Calculated properties

| crystal | space group | method | result |
|---|---|---|---|
| Y10C3Bi4 | I4/mmm | r²SCAN+rVV10 | interband part of Im ε(ω) at a photon energy of 0.5 eV 51; interband part of Im ε(ω) at a photon energy of 0.75 eV 23; interband part of Im ε(ω) at a photon energy of 1 eV 21; interband part of Im ε(ω) at a photon energy of 1.25 eV 19; interband part of Im ε(ω) at a photon energy of 1.5 eV 12; interband part of Im ε(ω) at a photon energy of 2 eV 6.3 |
| Sr-Pd-Ag compound Sr5Pd2Ag2 | Cmce | r²SCAN | plasma energy ħω_p 2.44 eV; r.m.s. Fermi speed 3.54 ×10⁵ m/s; figure of merit ρ0λ 32.5 ×10⁻¹⁶ Ω m²; lowest plasma frequency ωp 2.37 eV; largest principal plasma frequency 2.56 eV; ρ0λ along the best axis 30.7 ×10⁻¹⁶ Ω m² |